| Compound | Space group | System | Method | Remark | Result |
|---|---|---|---|---|---|
| MgZnO2 | Pmn21, #31 | - | r²SCAN | doubtful: it includes the strain energy of another functional's geometry | energy of formation -2.29 eV/atom |
| delafossite AgTaN2 | R-3m, #166 | - | TPSS | doubtful: it includes the strain energy of another functional's geometry | energy of formation -0.41 eV/atom |
| SrPbHfTiO6 | Pmmm, #47 | ε_biax = -3% in the (001) plane | LDA | - | hole mass (harmonic mean over directions) 0.492 m_e |
| VNbO4 | Pc, #7 | ε_biax = +1.6% in the (001) plane | r²SCAN | - | theoretical band gap 0.00 eV |
| chalcopyrite LiInS2 | I-42d | - | revPBE | - | mean electron mass 0.33 m_e |
| HfZrTi2O8 | Pmm2, #25 | uniaxial strain ∥ [001]: +2.4% | HSE06+D3(BJ)-ATM | - | theoretical band gap 3.69 eV |
| PdNiGe2 | P21/c | +1.5% biaxial strain in the (001) plane | SevenNet-0 (machine-learned potential) | - | volume 15.2 Å³/atom |
| HfWGeSiO8 | P-1, #2 | - | LDA | - | volume 10.0 Å³/atom |